With r²SCAN, we obtain for CaRu4As12 in Im-3 an electronic DOS at the Fermi energy of 0.32 per eV per atom.
With r²SCAN, we obtain for Ce3Tl in Pm-3m an electronic DOS at the Fermi energy of 1.91 per eV per atom.
With r²SCAN, we obtain for cubic Au₂Na₆O in Fm3̄m an electronic DOS at the Fermi energy of 0.24 per eV per atom.
With r²SCAN, we obtain for triclinic Pt₂Rh₅Ru₂ in P1̄ an electronic DOS at the Fermi energy of 1.12 per eV per atom.
With r²SCAN, we obtain for orthorhombic Hg₂AgAc₃ in Cmmm an electronic DOS at the Fermi energy of 0.83 per eV per atom.
With r2SCAN+rVV10, we obtain for tetragonal Y₅AsTe₄ in I4/mmm an electronic DOS at the Fermi energy of 0.40 per eV per atom.
With r²SCAN, we obtain for rhombohedral Pt₈La₃Ge in R3m an electronic DOS at the Fermi energy of 0.46 per eV per atom.
Calculations on orthorhombic Co₃Hf₂Si₄ in Cmce with r²SCAN yield an electronic DOS at the Fermi energy of 0.45 per eV per atom.
Calculations on orthorhombic Ni₄Ca₄Si₃ in Cmcm with r²SCAN yield an electronic DOS at the Fermi energy of 0.39 per eV per atom.
With r²SCAN, we obtain for tetragonal Zn₅AuAg in P4/mmm an electronic DOS at the Fermi energy of 0.27 per eV per atom.
Calculations on B2 AuY with r²SCAN yield an electronic DOS at the Fermi energy of 0.51 per eV per atom.
Calculations on CrFeSb in F-43m with r²SCAN yield an electronic DOS at the Fermi energy of 0.63 per eV per atom.
Calculations on SrRhZn4 in Pmma with r²SCAN yield an electronic DOS at the Fermi energy of 0.37 per eV per atom.
Calculations on orthorhombic VNb₂B₄ in Immm with r²SCAN yield an electronic DOS at the Fermi energy of 0.37 per eV per atom.
With r²SCAN, we obtain for hexagonal Ru₃VY₂ in P6₃/mmc an electronic DOS at the Fermi energy of 0.64 per eV per atom.
With r2SCAN+rVV10, we obtain for monoclinic VK₂CsBr₈ in P2/m an electronic DOS at the Fermi energy of 0.15 per eV per atom.
With r²SCAN, we obtain for tetragonal Al₄Cu₂Ni in I4/mmm an electronic DOS at the Fermi energy of 0.22 per eV per atom.
Calculations on orthorhombic Cu₅Pd₆V in Cmmm with r²SCAN yield an electronic DOS at the Fermi energy of 0.46 per eV per atom.
With r²SCAN, we obtain for monoclinic VTi₆S₁₂ in C2/m an electronic DOS at the Fermi energy of 0.29 per eV per atom.
Calculations on cubic ZrGd₃O in Pm3̄m with r²SCAN yield an electronic DOS at the Fermi energy of 0.86 per eV per atom.
Calculations on tetragonal In₁₆Fe₃Y₄ in P4/mmm with r²SCAN yield an electronic DOS at the Fermi energy of 0.40 per eV per atom.
With r²SCAN, we obtain for monoclinic AgCu₃ in C2/c an electronic DOS at the Fermi energy of 0.27 per eV per atom.
With r²SCAN, we obtain for hexagonal Ga₃PtSr₂ in P6₃/mmc an electronic DOS at the Fermi energy of 0.31 per eV per atom.
Calculations on triclinic AlGa₂V₆ in P1̄ with r²SCAN yield an electronic DOS at the Fermi energy of 0.75 per eV per atom.
Calculations on MgNb4Ru5 in P4/mmm with r²SCAN yield an electronic DOS at the Fermi energy of 0.76 per eV per atom.
With r²SCAN, we obtain for rhombohedral Pt₂MgLa in R3̄m an electronic DOS at the Fermi energy of 0.31 per eV per atom.
Calculations on monoclinic SnLa₆Sb₂Te₃ in C2/m with r2SCAN+rVV10 yield an electronic DOS at the Fermi energy of 0.38 per eV per atom.
With r2SCAN+rVV10, we obtain for cubic TeSe in Fm3̄m an electronic DOS at the Fermi energy of 0.52 per eV per atom.
With r²SCAN, we obtain for Mg7In12Sn in R-3 an electronic DOS at the Fermi energy of 0.42 per eV per atom.
With r²SCAN, we obtain for orthorhombic FePrSb₃ in Pbcm an electronic DOS at the Fermi energy of 0.38 per eV per atom.
With r²SCAN, we obtain for orthorhombic diniobium carbide in Pbcn an electronic DOS at the Fermi energy of 0.38 per eV per atom.
Calculations on tetragonal CuPt₁₄Mn in P4/mmm with r²SCAN yield an electronic DOS at the Fermi energy of 1.19 per eV per atom.